Computed values

Q: What does r²SCAN+U give for Bi2Co2Ga2O9 [Pbam]?
A: The magnetization M is 0.00 Bohr magnetons per atom.